Formula & Symmetry & Functional & Result \\
\hline
cavoite (CaV$_3$O$_7$) & - & r2SCAN+U & ⟨V$_{Bader}$⟩(Ca) 12.0 Å3; ⟨V$_{Bader}$⟩(V) 8.0 Å3; ⟨V$_{Bader}$⟩(O) 15.3 Å3 \\
orthorhombic La$_6$Ga$_2$Sn & No. 71 & DFT (r2SCAN) & spontaneous magnetization 0.025 T; spin polarization ratio at the Fermi level 17 % \\
monoclinic Cd$_2$Zn$_2$TeSe$_3$ & No. 5 & r2SCAN+rVV10 & bandgap pressure coefficient α$_P$ 51.0 meV/GPa; computed slope of E$_g$ versus the natural logarithm of volume -2.90 eV; computed derivative of the smallest direct gap with respect to ln V -2.90 eV; bulk modulus 56.8 GPa \\
monoclinic Rb$_2$USnSe$_4$ & No. 10 & r2SCAN+rVV10 & energy above the convex hull 0.0 meV per atom; cohesion energy 4.05 eV/atom; density ρ 5.54 g/cm3; heat of formation with spin-orbit effects included -1.302 eV/atom \\
RhSnF6 & P-1 & DFT (r2SCAN) & conduction-band effective mass 2.70 m_e \\
orthorhombic LaPtSn$_2$ & No. 71 & DFT (r2SCAN) & worst-axis ρ$_{0λ}$ 41.1 ×10⁻¹⁶ Ω m² \\
monoclinic Mn$_2$NiPt$_8$ & No. 12 & DFT (r2SCAN) & E$_{form}$ -0.33 eV/atom \\
tetragonal U$_2$Mn$_3$Si$_5$ & No. 128 & DFT (r2SCAN) & silicon 3p occupation number per atom 2.7; Si 3p-band center vs. E$_F$ (occupied states) -3.83 eV \\